Computed values

Crystal & Space group & System & Method & Remark & Result \\
\hline
ZrMoS$_4$ & #187 & +1.5% uniaxial strain parallel to [11$\bar{2}$0] & LDA & doubtful & N(E) within ~0.2 eV of E$_F$ 0.187 states/eV per atom \\
α-Sn & #227 & -1.6% uniaxial strain parallel to [001] & PBE & - & N(E) within ~0.2 eV of E$_F$ 0.085 states/eV per atom \\
Zr4CN3 & Cmmm & +2% uniaxial strain along [001], other dimensions held & PBE & - & N(E) within ~0.2 eV of E$_F$ 0.298 states/eV per atom; σ$_{uniaxial}$ (tensile > 0) 8.404 GPa \\
Zn$_4$As$_2$Se & #187 & - & r2SCAN & - & N(E) within ~0.2 eV of E$_F$ 0.047 states/eV per atom \\
W$_2$Si$_3$C$_5$ & #119 & - & r2SCAN & doubtful: the average over energy may be far from the value at the Fermi level itself, and can even change the other way & N(E) within ~0.2 eV of E$_F$ 0.308 states/eV per atom \\
ZrSSe & P-6m2 & - & optB88-vdW & doubtful & N(E) within ~0.2 eV of E$_F$ 0.190 states/eV per atom \\
VGe3 & Pm-3n & -1.5% uniaxial strain along [111] & PBEsol & - & N(E) within ~0.2 eV of E$_F$ 0.557 states/eV per atom; largest local magnetic moment (spin contribution) 1.302 μ_B; strain energy -0.243 meV/atom; σ$_{uniaxial}$ (tensile > 0) 0.091 GPa \\
TaNb2C3 & Immm & on the lattice of TaNb2N3 & PBE & - & N(E) within ~0.2 eV of E$_F$ 0.327 states/eV per atom \\
ZrNb$_2$N$_3$ & #164 & - & PBE & - & N(E) within ~0.2 eV of E$_F$ 0.408 states/eV per atom \\
CoCuAl$_5$ & #8 & - & PBEsol & - & N(E) within ~0.2 eV of E$_F$ 0.369 states/eV per atom \\
HfZrVN$_3$ & #156 & sheared by +2.25% between the [11$\bar{2}$0] and [0001] axes & PBEsol & doubtful & N(E) within ~0.2 eV of E$_F$ 0.501 states/eV per atom \\
A15 Mo$_3$Al & - & - & revTPSS & - & N(E) within ~0.2 eV of E$_F$ 0.440 states/eV per atom \\
γ-MoC & P-6m2 & -0.5% uniaxial strain along [0001] & LDA & - & N(E) within ~0.2 eV of E$_F$ 0.209 states/eV per atom; ⟨v$_F$⟩ 5.821 10⁵ m/s; strain energy 0.770 meV/atom; σ$_{uniaxial}$ (tensile > 0) -4.298 GPa \\
ordered Hf$_{0.25}$Zr$_{0.75}$Si & #6 & sheared by +2.4% between the [100] and [010] axes & PBEsol & - & N(E) within ~0.2 eV of E$_F$ 0.258 states/eV per atom; strain energy 2.657 meV/atom; τ$_{shear}$ 2.057 GPa \\
AgCu$_3$Co$_2$Sn$_2$ & #160 & - & PBEsol & - & N(E) within ~0.2 eV of E$_F$ 0.588 states/eV per atom; spin polarization near E$_F$ -28.45 %; largest local magnetic moment (spin contribution) 0.801 μ_B \\
YInGa$_2$N$_4$ & #47 & P = 5 GPa & PW91 & doubtful & N(E) within ~0.2 eV of E$_F$ 0.113 states/eV per atom \\